Simulation summary

crystal  symmetry  system  functional  remark  result
tetragonal Se4Ti5  I4/m  -  MS1  -  average DOS within approximately ±0.4 eV of the Fermi level 0.723 states/eV per atom
monoclinic Ba2Sb4Sn2Sr  C2/m  -  DFT (LDA)  -  average DOS within approximately ±0.4 eV of the Fermi level 0.284 states/eV per atom
hexagonal AlC2Ta2Zr  P63/mmc  neutral H at an interstitial site, 48-atom supercell  vdW-DF3-opt2  doubtful: the average over energy may be far from the value at the Fermi level itself, and can even change the other way  average DOS within approximately ±0.4 eV of the Fermi level 0.282 states/eV per atom
orthorhombic Al2NiO8Pt  Pmmm  -  DFT (PBEsol)  -  average DOS within approximately ±0.4 eV of the Fermi level 0.540 states/eV per atom
Mg2Cu3Zn  P63/mmc  Al substituting for Zn, 1 in 6  hybrid DFT (HSE06)  -  average DOS within approximately ±0.4 eV of the Fermi level 0.278 states/eV per atom
orthorhombic Au4Ga3La2Si  C222  -  vdW-DF3-opt2  -  average DOS within approximately ±0.4 eV of the Fermi level 0.508 states/eV per atom
cubic TiW2  Fd-3m  Zr dopant on a Ti site, 1 in every 8 substituted  r2SCAN-L  -  average DOS within approximately ±0.4 eV of the Fermi level 0.518 states/eV per atom
BaAu2GaAl  I-4m2  -  HSE03  -  average DOS within approximately ±0.4 eV of the Fermi level 0.454 states/eV per atom
cubic AuCr4GaS8  F-43m  Zn dopant on an Au site, 1 in every 4 substituted  DFT (r2SCAN)  not the ground state  average DOS within approximately ±0.4 eV of the Fermi level 0.140 states/eV per atom; total spin magnetic moment of the cell 47.15 Bohr magnetons; largest atomic spin magnetic moment 2.876 Bohr magnetons
cubic CuNi4Sc  F-43m  -  hybrid DFT (HSE06)  -  average DOS within approximately ±0.4 eV of the Fermi level 0.535 states/eV per atom
monoclinic Ni2Si4Zr3  C2/m  -  DFT (PBEsol)  -  average DOS within approximately ±0.4 eV of the Fermi level 0.402 states/eV per atom
tetragonal Ag2PdSc3  P4/mmm  neutral Pd on the Sc site (14-fold site), 24-atom supercell  DFT (r2SCAN)  -  average DOS within approximately ±0.4 eV of the Fermi level 0.756 states/eV per atom
orthorhombic AlBa4Zn3  Pmm2  -  DFT (r2SCAN)  -  average DOS within approximately ±0.4 eV of the Fermi level 0.793 states/eV per atom
B2 cobalt aluminide  -  Cd dopant on a Co site, 1 in every 16 substituted  DFT (r2SCAN)  -  average DOS within approximately ±0.4 eV of the Fermi level 0.396 states/eV per atom; spin polarization P close to the Fermi level 37.28 %; total spin magnetic moment of the cell 6.21 Bohr magnetons; largest atomic spin magnetic moment 0.654 Bohr magnetons
orthorhombic PbPdO2 (lead palladium oxide)  Imma  neutral Pb vacancy, 32-atom supercell  DFT (LDA)  -  average DOS within approximately ±0.4 eV of the Fermi level 0.348 states/eV per atom
cubic Mo13Nb3  Pm-3m  -  r2SCAN+D3(BJ)  -  average DOS within approximately ±0.4 eV of the Fermi level 0.468 states/eV per atom